Computed values

r2SCAN+rVV10 gives the band of the Ge-Si stretch of SiH2 bonded to C and Ge (mixed with the motion of the slab's own bonds; one mode per cell) at the reacting site after the step SiH3CH3(g) → SiH2CH3* + H* (at the two atoms of one dimer (bare Si and bare Ge)) on Si(001)-2×1 surface without adsorbates (2.4 nm² supercell) (remark: not checked against measurements; this method's intensities are noisy on Si and Ge, and weak ones by twofold or more; the product may have lower forms) an infrared intensity per cell for polarization perpendicular to the surface of 0.1 km/mol.
HSE06 ΔSCF gives the mean line of the regular O atoms inside the amorphous SiO2 on the channel's lower face in a stack of HfO₂-on-SiO₂ dielectric stack on the (001) surface of silicon (remark: one small model of the interface; includes this model's interface dipole) an O 1s photoelectron peak shift in binding energy, zeroed at the mean line within the amorphous SiO₂ film on the channel's upper side of 0.06 eV.